First-principles data

At the r2SCAN+rVV10 level, Ir2Ac2I in P6_3/mmc, no. 194 shows a volume of 30.8 Å³/atom.